First-principles data

formula; symmetry; case; functional; result
RbLiMgS2; I-4m2; cell parameters taken from KLiMgS2; HSE; calculated minimum vertical band gap 4.681 eV
LaTaO4; C2/c; -; B1WC; calculated E_g 5.51 eV